First-principles data

compound  symmetry  case  functional  result
LaCO6N  P-6m2  -  r²SCAN+rVV10  computed band gap 2.7 eV
Rb2Ge4O9  P63/m  -  r²SCAN0  static permittivity 8
calcium nickel oxide (CaNiO3)  Cmcm  (112) surface plane, no spin  DFT-r2SCAN  surface energy 1.7 J/m2
ScHf2NbMo2C6  R-3m  -  DFT-r2SCAN  density 9.24 g/cm³; cohesive energy 7.34 eV/atom; states at Fermi level 0.335 per eV per atom
titanium(IV) oxide  Fd-3m  -  DFT-HSE06  least vertical distance from the electrons' band to the next, near its edge, in HSE06, up to 5 eV 0.00 eV
osmium technetium nitride (OsTc5N3)  R3m  (0001) surface plane  DFT-r2SCAN  surface energy 1.7 J/m2
2H-TaLiSe2  -  carriers: holes  a thermal average over PBEsol's bands (fitted to HSE06's)  holes' conductivity mass on HSE06's bands 0.628 mₑ
B3 beryllium selenide  -  (110) surface plane  DFT-r2SCAN  surface energy 0.6 J/m2
hafnium(IV) oxide  Pa-3  (111) surface plane  DFT-r2SCAN  ionization energy 7.6 eV
BaSiO3  P212121  -  DD-r²SCANH with spin-orbit coupling  excess of the least direct gap over the band gap by DD-r2SCANH 0.13 eV
sulfurous anhydride  Aea2  -  optB86b-vdW  net moment 0.0 μB/atom
YZrNbB6  R3m  -  DFT-r2SCAN  phonon-limited resistivity at 300 K 9 μΩ cm
B2Te2O9  P2/c  -  DFT-HSE06  volume 14 Å³/atom
K-Hg compound KHg2  Imma  -  DFT-r2SCAN  bulk modulus 16 GPa
mercury cadmium zinc antimonide (HgCd2ZnSb4)  Pc  -  AMSET without the carriers' screening of phonons (r²SCAN's bands fitted to HSE06's, with spin-orbit coupling)  share of polar phonons in the pure crystal's scattering of holes at 600 K 95 %; ratio of the best axis's peak power factor with holes at 600 K by AMSET to the worst axis's at that doping 2.3; peak power factor with holes at 600 K by AMSET along the best axis 31.5 μW/(cm K²); conductivity with 10¹⁹ holes per cm³ at 600 K by AMSET 176 S/cm; mobility with 10¹⁹ holes per cm³ at 600 K by AMSET 109 cm²/(V s)
AgZn2AlSe4  I-42m  (102) surface  DFT-r2SCAN  surface energy 0.4 J/m2
Sc2Tl2Te3Se  R-3m  -  DFT-r2SCAN  computed least direct gap 0.41 eV
ZnGeClF3  P213  -  DFT-HSE06  computed band gap 5.5 eV
PF3  Pna21  -  the Bethe-Salpeter equation for an X-ray absorption spectrum (on r²SCAN's bands)  cross-section at the first peak of the P K edge by the Bethe-Salpeter equation 1.26 Mb
LiSrPO4  P31c  -  DFT-r2SCAN  static permittivity 7
WSiO5  Pnma  -  DFT-r2SCAN  density 4.82 g/cm³; energy above competing phases 50 meV/atom; cohesive energy 6.38 eV/atom
SrSb2Te2Se8  C2221  no spin  DFT-r2SCAN  computed least direct gap 0.91 eV
Ra2SiSb4  I-42d  -  DFT-r2SCAN  net moment 0.0 μB/atom
ZnSi3P2  I-4m2  -  HSEsol  computed band gap 0.6 eV
yttrium zirconium oxide (Y4Zr3O12)  P-1  -  DFT-r2SCAN  volume 13 Å³/atom
copper platinum gallium oxide (CuPt2GaO6)  C2/m  -  r²SCAN+U  energy of formation -1.0 eV/atom
MoWSe2S2  P-6m2  carriers: electrons, per-atom: 0.05  DFT-r2SCAN  superconducting temperature with 0.05 electrons per atom in r2SCAN 15.2 K; superconducting temperature by anisotropic theory with 0.05 electrons per atom in r2SCAN 15.1 K; electron-phonon coupling λ with 0.05 electrons per atom in r2SCAN 1.55; logarithmic mean energy of the phonons that couple with 0.05 electrons per atom in r2SCAN 10.3 meV
molybdenum aluminum germanide (Mo2AlGe3)  P4mm  -  DFT-r2SCAN  bulk modulus 175 GPa
LaSiSb  Cmcm  spin-orbit: if heavy  the Boltzmann equation for a metal (r²SCAN, scaled by Ziman's formula, with PBEsol's spin-orbit correction)  phonon-limited resistivity at 77 K by Ziman's formula in r2SCAN, with any correction for spin-orbit coupling 3.54 μΩ cm
platinum tin oxide (PtSnO4)  P2/m  -  DFT-r2SCAN  shear modulus 48 GPa; Young's modulus 119 GPa
Tl2Pd3Te4  Fddd  -  DFT-HSE06  computed least direct gap 0.12 eV; density 7.98 g/cm³; energy above competing phases 9 meV/atom
rubidium silver oxide (Rb6Ag3O2)  P-3m1  -  rev-vdW-DF2  energy of formation -0.5 eV/atom